Calculated properties

r2SCAN+rVV10 with HSE06 band edges predicts that eulytite-type bismuth germanate (100) with a sillenite Bi12GeO20(100) overlayer, coincidence cell 2 has a valence band step from Bi4Ge3O12 to Bi12GeO20 of 0.459 eV and a conduction band step from Bi4Ge3O12 to Bi12GeO20 of -0.752 eV. r2SCAN+rVV10 with HSE06 band edges gives monoclinic manganese phosphorus trisulfide (001) with a trigonal magnesium bromide (0001) overlayer a valence band step from MnPS3 to MgBr2 of -1.26 eV and a conduction band step from MnPS3 to MgBr2 of 1.21 eV. r2SCAN+rVV10 with HSE06 band edges predicts that ferroelectric orthorhombic zirconia(100) with a cubic calcium telluride (100) overlayer has a valence band step from ZrO2 to CaTe of 3.43 eV and a conduction band step from ZrO2 to CaTe of -0.0484 eV. r2SCAN+rVV10 with HSE06 band edges gives hexagonal beryllium oxide (11-20) with a cubic potassium chloride (110) overlayer, coincidence cell 2 a valence band step from BeO to KCl of 1.06 eV and a conduction band step from BeO to KCl of -1.94 eV. r2SCAN+rVV10 with HSE06 band edges predicts that F-43m CdS(110) on F-43m InAs(110) has a valence band step from InAs to CdS of -1.31 eV and a conduction band step from InAs to CdS of 0.505 eV. r2SCAN+rVV10 with HSE06 band edges gives hexagonal indium nitride (0001)A with a trigonal tin disulfide (0001) overlayer a valence band step from InN to SnS2 of -0.383 eV and a conduction band step from InN to SnS2 of 1.22 eV. r2SCAN+rVV10 with HSE06 band edges gives tetragonal tellurium dioxide (100) with a hexagonal lead iodide (0001) [4H polytype] overlayer a valence band step from TeO2 to PbI2 of -0.0896 eV and a conduction band step from TeO2 to PbI2 of -2.02 eV. r2SCAN+rVV10 with HSE06 band edges predicts that Fd-3m C(110) on I4/mcm Ba3SiO5(001), fit 2 has a valence band step from Ba3SiO5 to C of 0.284 eV and a conduction band step from Ba3SiO5 to C of 0.650 eV. r2SCAN+rVV10 with HSE06 band edges gives tetragonal KGa3(112) with a cubic strontium selenide (100) overlayer a valence band step from KGa3 to SrSe of -1.41 eV and a conduction band step from KGa3 to SrSe of 1.01 eV. r2SCAN+rVV10 with HSE06 band edges predicts that R-3m RbLuO2(0001) on R-3m KLuS2(0001) has a valence band step from KLuS2 to RbLuO2 of -0.570 eV and a conduction band step from KLuS2 to RbLuO2 of 1.32 eV. r2SCAN+rVV10 with HSE06 band edges gives I4/mmm SnF4(001) on Fm-3m LiF(100) a valence band step from LiF to SnF4 of -3.62 eV and a conduction band step from LiF to SnF4 of -9.93 eV. r2SCAN+rVV10 with HSE06 band edges gives P63mc BeO(10-10) on Pnma YAlO3(110), fit 2 a valence band step from YAlO3 to BeO of 0.863 eV and a conduction band step from YAlO3 to BeO of 3.10 eV.